Computed values

compound  space group  method  bulk modulus [GPa]
HfRhPtIn  I-4m2  MACE-MPA-0 (machine-learned potential)  176
Ni₅Ti  No. 65  EAM (force field)  158
Zn2SiGeP3Sb  P1  PET-OMat-S (machine-learned potential)  67
Sb₂ScAlO₆  No. 160  HSE06  98
InCs₃F₄  No. 160  r2SCAN  21
Bi₂VTi₄  No. 140  PBEsol  76
SrIn5  Cmmm  PBEsol  40
Pd3PtSi8  C2/m  MACE-MPA-0 (machine-learned potential)  152